| formula | space group | system | functional | remark | result |
|---|---|---|---|---|---|
| Hf5C3Sn2 | C2/m | - | HSE06 hybrid DFT | - | near-Fermi-level density of states (DOS, window half-width ≈ 0.4 eV) 0.226 states/eV per atom |
| MoPd7 | Fmmm | Cu substituting for Pd (next to 2 Mo and 10 Pd), 1 in 28 | DFT (PBEsol) | doubtful: it relaxed to a cell whose proportions differ from the given one's by over 8% | near-Fermi-level density of states (DOS, window half-width ≈ 0.4 eV) 0.972 states/eV per atom |
| Sc6Si2Te3Se | P-1 | neutral Se-on-Te antisite (site 1 of 2), 36-atom cell | DFT (PBEsol) | - | near-Fermi-level density of states (DOS, window half-width ≈ 0.4 eV) 0.368 states/eV per atom |
| La₂Cu₃CdSn₄ | P4̄m2, No. 115 | - | r²SCAN-L | doubtful | near-Fermi-level density of states (DOS, window half-width ≈ 0.4 eV) 0.310 states/eV per atom |
| MgSc₂Au₄In | R3̄m, No. 166 | neutral vacant In site, 32 atoms/cell | vdW-DF3-opt1 | - | near-Fermi-level density of states (DOS, window half-width ≈ 0.4 eV) 0.517 states/eV per atom |
| HfAuIn | P6̄m2, No. 187 | - | r²SCAN+rVV10 | doubtful | near-Fermi-level density of states (DOS, window half-width ≈ 0.4 eV) 0.433 states/eV per atom |
| Ti₃Rh₂In₃ | P6̄2m, No. 189 | - | DFT (PBEsol) | - | near-Fermi-level density of states (DOS, window half-width ≈ 0.4 eV) 0.688 states/eV per atom |
| MoCrPt₁₄ | P4/mmm, No. 123 | neutral interstitial B atom, 32 atoms/cell | r²SCAN-L | - | near-Fermi-level density of states (DOS, window half-width ≈ 0.4 eV) 1.029 states/eV per atom; spin polarisation near the Fermi level 15.05 %; net spin magnetization integrated over the cell 5.594 μ_B; maximum atom-resolved spin moment 2.887 μ_B |